Computed values

At the rVV10 level, Pt(Se) (site 2 of 2) in hexagonal GaSe (gallium(II) selenide) [P-6m2, hexagonal] (25% Pt-doped) shows a calculated electronic gap between occupied and empty levels of 0.000 eV.
According to BLYP, chalcopyrite cadmium silicon arsenide has a calculated electronic gap between occupied and empty levels of 0.038 eV.
According to GGA-PBEsol, neutral Se(S) (site 2 of 3) in monoclinic Pb7 S3 Se4 [Cm, monoclinic] (calculated in a cell of 42 atoms) has a calculated electronic gap between occupied and empty levels of 0.151 eV.
At the HSE06 level, As(Te) (site 1 of 3) in orthorhombic Al1 Cu1 Hg2 Te4 [Pmn21, orthorhombic] (12.5% As-doped) (remark: doubtful: the run may have ended in a false, metastable or unconverged electronic or spin state) shows a calculated electronic gap between occupied and empty levels of 0.000 eV.
At the GGA-PBEsol level, a vanadium-on-tin substitution in thoreaulite (Ta2SnO6) (on 1 of 4 sublattice sites) shows a calculated electronic gap between occupied and empty levels of 0.313 eV.
At the LDA level, a neutral Zn vacancy in CdZnSn2As4 [I-4] (40-atom cell) shows a calculated electronic gap between occupied and empty levels of 0.000 eV.
According to CAM-B3LYP, N(O) in rhombohedral Cs1 O3 Rb1 Sn2 [R-3m, rhombohedral] (on 1 of 12 sublattice sites) has a calculated electronic gap between occupied and empty levels of 3.271 eV, a total spin magnetic moment of the cell of 1 μB and a largest atomic spin magnetic moment of 0.351 μB.
At the HSE06 level, neutral H(i) in trigonal Cs2 Ir1 O6 Pd1 [P-3m1, trigonal] (calculated in a cell of 30 atoms) (remark: not the ground state) shows a calculated electronic gap between occupied and empty levels of 1.201 eV, a total spin magnetic moment of the cell of 8 μB and a largest atomic spin magnetic moment of 1.352 μB.
According to HSE06, a neutral Sn interstitial in Sn2Pt2S3Se5 [P3m1] (48-atom cell) has a calculated electronic gap between occupied and empty levels of 0.000 eV.
At the SOGGA level, As(Sn) in stannite Cu2HgSnTe4 (on 1 of 4 sublattice sites) shows a calculated electronic gap between occupied and empty levels of 0.000 eV.
According to HSE06, As substituting for Cd in cinnabar CdTe [P3121] (1 in 12) has a calculated electronic gap between occupied and empty levels of 0.000 eV.
According to HSE06, Te substituting for P in TaP [I41md] (1 in 18) has a calculated electronic gap between occupied and empty levels of 0.000 eV.